{"formula": "Lu3Ga5O12 garnet", "case": "magnesium incorporated on the lutetium sublattice, under the most favorable growth conditions for the defect", "xc": "r2SCAN with HSE06 band edges", "remark": "further charges may be stable", "formation energy with Fermi level in mid gap [eV]": 1.18}
{"formula": "Bi2(SeO3)3", "sg": "P21/c", "case": "S on O's site, site 4e at 0.06 0.05 0.43", "xc": "r2SCAN with HSE06 band edges", "remark": "further charges may be stable", "transition level above valence band (+4/0) [eV]": 1.47, "transition level below conduction band (+4/0) [eV]": 3.31}
{"formula": "ThPb3", "sg": "Pm-3m", "xc": "r2SCAN", "nearest neighbours (Th–Pb) [Å]": 3.46}
{"formula": "tilasite (CaMg(AsO4)F)", "case": "molybdenum incorporated on the arsenic sublattice, under the most favorable growth conditions for the defect", "xc": "r2SCAN with HSE06 band edges", "formation energy with Fermi level in mid gap [eV]": -0.14}
{"formula": "Ag3SbSe2S2", "sg": "C2", "case": "nitrogen incorporated on the selenium sublattice", "xc": "r2SCAN+rVV10 with HSE06 band edges", "unpaired electrons (charge 0)": 1, "unpaired electrons (charge -1)": 0.00}
{"formula": "Ca2PdPtZn", "sg": "Imm2", "case": "(011)-oriented surface, outermost layer Pd, subsurface Ca", "xc": "r2SCAN", "work function [eV]": 3.2}
{"formula": "CaZnSi2O6 clinopyroxene", "case": "holmium incorporated on the calcium sublattice", "xc": "HSE06", "remark": "4f levels left out", "transition level above valence band (+1/-1) [eV]": 5.67, "transition level below conduction band (+1/-1) [eV]": 0.51}
{"formula": "Al2Se3 (aluminum selenide)", "sg": "Cc", "case": "aluminum self-interstitial", "xc": "r2SCAN+rVV10 with HSE06 band edges", "zero phonon line (electron capture at charge +3) [eV]": 1.49, "relaxation energy (electron capture at charge +3) [eV]": 0.48, "mean phonon energy (electron capture at charge +3) [meV]": 17, "lower bound on the Huang Rhys factor (electron capture at charge +3)": 28.2, "classical barrier to nonradiative capture (electron capture at charge +3) [eV]": 0.53, "emission peak if radiative (electron capture at charge +3) [eV]": 1.01}
{"formula": "SrGaGe", "sg": "P63/mmc", "case": "(0001) surface, ending in Ge over Ga", "xc": "r2SCAN", "work function [eV]": 4.8}
{"formula": "Mg2VN3", "sg": "Cmc2_1", "case": "vacancy on the nitrogen sublattice, 8b position, fractional coordinates 0.15, 0.18, 0.58, optimal growth conditions for forming the defect", "xc": "r2SCAN with HSE06 band edges", "remark": "further charges may be stable", "formation energy with Fermi level at valence band top (charge +3) [eV]": -1.30, "formation energy with Fermi level at valence band top (charge +2) [eV]": -1.55, "formation energy with Fermi level at valence band top (charge +1) [eV]": -0.56, "formation energy with Fermi level at valence band top (charge 0) [eV]": 1.75, "formation energy with Fermi level at valence band top (charge -1) [eV]": 5.66}
{"formula": "α-quartz SiO2", "sg": "P3221", "case": "As on Si's site next to Zr on Si's site", "xc": "PBE0", "remark": "the host may rearrange around As_Si–Zr_Si(-1)", "binding energy (positive if they attract) (As_Si(-1) + Zr_Si(0) → As_Si–Zr_Si(-1)) [eV]": 1.00}
{"formula": "delta-strontium metasilicate", "case": "fluorine incorporated on the oxygen sublattice, 2i site, fractional coordinates 0.13, 0.6, 0.06, growth regime where this defect forms most readily", "xc": "r2SCAN with HSE06 band edges", "formation energy with Fermi level at valence band top (charge +1) [eV]": -3.07, "formation energy with Fermi level at valence band top (charge 0) [eV]": 2.72, "formation energy with Fermi level at valence band top (charge -1) [eV]": 6.99}
{"formula": "Zn2SiO4", "sg": "I-42d", "case": "(001) surface, ending in 2 O over half a plane of Zn and Si", "xc": "r2SCAN", "filled surface states above valence top [eV]": 0.82, "tensile surface stress averaged over directions [N/m]": 2.3}
{"formula": "Sc6As2S", "sg": "C2/m", "case": "(010)-oriented surface, outermost layer Sc6As2S, subsurface Sc6As2S", "xc": "r2SCAN", "work function [eV]": 3.4}
{"formula": "BiAs0.5V0.5O4", "sg": "I4_1/a", "case": "random solid solution", "xc": "r2SCAN", "formation energy [eV per atom]": -1.8}
{"formula": "delafossite copper indium oxide", "sg": "R-3m", "case": "vacancy on the copper sublattice", "xc": "r2SCAN with HSE06 band edges", "transition level above valence band (0/-1) [eV]": 0.11, "transition level below conduction band (0/-1) [eV]": 1.58}